First-principles data

## 4H-SiC (P63mc), Ni on Si's site, 4H polytype, charge -1, spin 3/2, on the hexagonal site of Si, about C3v symmetry, nucleus: Ni with 4 C at 1.97 to 1.99 Å, part of the defect and with the most spin
HSE06 results
Voronoi atomic spin population ρ: 1.735 electrons
local s-channel spin population (PAW-sphere projection): 0.003 electrons
p-orbital spin population in the atom's PAW sphere: 0.089 electrons
d-projected spin magnetization within the atom's PAW sphere: 1.499 electrons

## diamond cubic Si (Fd-3m), Zn on Si's site next to interstitial Cu, charge +1, spin 1, about C3v symmetry, nucleus: Cu with 1 Zn at 2.34 Å and 6 Si at 2.55 to 2.58 Å, part of the defect, 2.58 Å from the atom with the most spin
PBEsol on HSE06 geometries results
remark: the ground state is unsure; probably depends on the cell's size
Voronoi atomic spin population ρ: 0.078 electrons

## beta-Si3N4 (P63/m), Si(N)–V(N) pair, charge -1, spin 1/2, on the N site with 3 Si at a mean 1.74 Å and the N site with 3 Si at a mean 1.74 Å, about C1 symmetry, nucleus: Si with 3 N at 1.74 to 1.78 Å and 1 Si at 2.21 Å, 4.73 Å from the atom with the most spin
HSE06 results
remark: this charge is never the stable one
Voronoi atomic spin population ρ: 0.107 electrons
local s-channel spin population (PAW-sphere projection): 0.021 electrons
p-orbital spin population in the atom's PAW sphere: 0.039 electrons
d-projected spin magnetization within the atom's PAW sphere: 0.003 electrons

## quartz (SiO2) (P3221), Tc(Si), charge +2, spin 1/2, about C2 symmetry, nucleus: Si with 4 O at 1.58 to 1.73 Å, 3.26 Å from the atom with the most spin, mean of 2 alike
DD-PBE0 on HSE06 geometries results
Voronoi atomic spin population ρ: 0.004 electrons